## Cu(100), with half a layer of Cl in fourfold hollows (c(2×2)), reaction Cl* + MoO2Cl2 → MoO2Cl3* (bound by one of its O in the place of that Cl), 1.01 nm² cell
r2SCAN+rVV10 results
remark: the saddle may be that of another motion
Bader net atomic charge of the reacting Cl at the saddle point: -0.53 e
Bader net atomic charge of the reacting Mo at the saddle point: 2.47 e
Bader net atomic charge of the reacting O at the saddle point: -1.05 e

## bare NiSi(010) surface, indexed in Pnma with b as the shortest axis, reaction Hf(NMe2)4 → Hf(NMe2)3* + NMe2* (Hf(NMe2)4 = tetrakis(dimethylamido)hafnium) at a full inhibitor layer of aniline (bound by aniline → C6H6N* + H*; 2.7 per nm²), 1.13 nm² supercell
rev-vdW-DF2//r2SCAN+rVV10 results
remark: not checked against measurements; from a constrained structure, not a true saddle; the slab has a lower form
transition-state energy relative to the separated reactants: 1.78 eV
activation barrier from the adsorbed state: 2.71 eV
transition-state destabilization by the inhibitor (positive if raised), inhibited minus uninhibited surface at their respective best sites: 3.81 eV

## clean distorted cubic-phase TaN(100), reaction Hf(NMe2)4 → Hf(NMe2)3* + NMe2* (Hf(NMe2)4 = tetrakis(dimethylamido)hafnium), 1.54 nm² supercell
r2SCAN+rVV10 results
remark: this method missed its lab check on barriers; a structure isn't fully relaxed; the ideal slab's distortion is peculiar to this cell
transition-state energy relative to the separated reactants: -3.33 eV

## bare Mo(110), tris(tert-butoxy)(hydroxy)silane adsorbed on a full inhibitor layer of butanethiol (bound by BuSH → C4H9S* + ½ H2; 5.9 per nm²), 1.54 nm² cell, gas at 10 Pa
transition-state theory on optB88-vdW//r2SCAN+rVV10 results
remark: not checked against measurements; with estimated vibrations
log10 of the equilibrium fractional coverage of the molecular (non-dissociated) precursor state at 250 °C, ignoring its reactions: -8.0

## OH-terminated amorphous HfO₂ (6.7 OH nm⁻²), reaction C3H7O* + H2O → iPrOH + OH* at a full inhibitor layer of isopropanol (bound by iPrOH + OH* → C3H7O* + H2O; 5.0 per nm²), 1.19 nm² supercell
rev-vdW-DF2//r2SCAN+rVV10 results
remark: r2SCAN+rVV10 missed its lab check on layers' densities and losses; one patch of a glass that a learned potential made; other bonds change too; the product isn't quite the equation's
net reaction energy with reactants and products at infinite separation: 0.06 eV

## Si₀.₅Ge₀.₅(100) surface in which each Si–Ge dimer has OH on Si and H on Ge, with the OH alternating between the two sides of the row, reaction O-[C3H9Si]* + MoCl5 → O-MoCl4* + [C3H9Si]Cl at a full inhibitor layer of (dimethylamino)trimethylsilane (bound by SiMe3(NMe2) + H* → SiC3H9* + C2H7N; 3.3 per nm²), less one molecule per cell,, 1.22 nm² supercell, gas pressure 10 Pa
transition-state theory on optB88-vdW//r2SCAN+rVV10 results
remark: not checked against measurements; an electron may have moved between the precursor and the surface; one random arrangement of the alloy; with estimated vibrations
log10 of the forward rate constant from the adsorbed state (s⁻¹) at 400 °C: -5.7

## pristine W(110), tetrakis(dimethylamido)hafnium adsorbed on a full inhibitor layer of phenol (bound by phenol → C6H5O* + ½ H2; 2.7 per nm²), less one molecule per cell,, 1.48 nm² supercell, gas pressure 10 Pa
transition-state theory on optB88-vdW//r2SCAN+rVV10 results
remark: not checked against measurements; its electronic state is in doubt; with estimated vibrations
log10 of the equilibrium fractional coverage of the molecular (non-dissociated) precursor state at 250 °C, ignoring its reactions: -5.1

## native cobalt oxide, modelled as wurtzite CoO(0001) with 5.7 bridging OH/nm², reaction Ru(tmm)(CO)3 → C7H5O3Ru* + H* (by C-H scission, and then H2O leaves to the gas; Ru(tmm)(CO)3 = tricarbonyl(trimethylenemethane)ruthenium) at a full inhibitor layer of (dimethylamino)trimethylsilane (bound by SiMe3(NMe2) + H* → SiC3H9* + C2H7N; 2.8 per nm²), 1.40 nm² supercell, gas pressure 10 Pa
transition-state theory on rev-vdW-DF2//r2SCAN+rVV10 results
remark: not checked against measurements; this method nearly closes the oxide's gap; with estimated vibrations
−k_B d ln k_des/d(1/T) of the gaseous product at 250 °C: 1.06 eV
log10 k_des (k_des in s⁻¹) for the gaseous product at 250 °C: 6.6